Simulation summary

We ran LDA on Te₂O₂I₇Br (space group P1) (remark: doubtful) and found that its reciprocal of the direction-averaged inverse hole effective mass is 0.741 m_e. We ran rVV10 on Sb₄Se₄Br₃Cl (space group P3m1) and found that its reciprocal of the direction-averaged inverse hole effective mass is 0.652 m_e, its modulus of rigidity (Hill average) is 14.06 GPa, its isotropic Young's modulus in the Voigt–Reuss–Hill (VRH) scheme is 36.02 GPa, its elastic modulus C11 is 61.40 GPa, its elastic modulus C12 is 20.52 GPa and its elastic modulus C13 is 15.76 GPa. We ran r2SCAN+D3(BJ)-ATM on BaCaBO₃F (space group P-6) and found that its reciprocal of the direction-averaged inverse hole effective mass is 1.699 m_e. When Ba₂Sb₂O₂Te₃ (space group C2/m) is calculated with r2SCAN+D3(BJ) (remark: doubtful), the reciprocal of the direction-averaged inverse hole effective mass is 0.250 m_e.